Simulation summary

When a-Sn0.53Zn0.22Si0.15In0.1O1.73 is calculated with r2SCAN+rVV10 (remark: a learned potential made the glass), the mean Born effective charge (BEC) on indium atoms is 3.34 e, the mean Born effective charge (BEC) on oxygen atoms is -2.00 e, the mean Born effective charge (BEC) on silicon atoms is 3.42 e, the mean Born effective charge (BEC) on tin atoms is 3.99 e and the mean Born effective charge (BEC) on zinc atoms is 2.22 e.
When amorphous silicon calcium boron oxynitride (Ca/(Si+Ca+B) = 0.37, B/(Si+Ca+B) = 0.09, N/(N+O) = 0.43) is calculated with r2SCAN (remark: a learned potential made the glass), the total dielectric constant (electronic + ionic) is 9.242.
We ran r2SCAN on a calcium interstitial in a-La–O (40 at.% La and 60 at.% O) (site-averaged) (remark: the same calculation in HSE06 failed its lab check; a learned potential made the glass) and found that its ε(+2/+1) − E_v is 3.23 eV, its ε(+1/0) − E_v is 3.51 eV and its ε(+2/0) − E_v is 3.37 eV.
We ran r2SCAN+rVV10 on a-Ga0.17In0.13Te0.7 (remark: a learned potential made the glass) and found that its density ρ is 5.573 g/cc, its Young's modulus (Y) is 24.363 GPa, its mean coordination is 3.030, its average bond length d_avg is 2.769 Å and its formation energy relative to the pure elements is -0.209 eV per atom.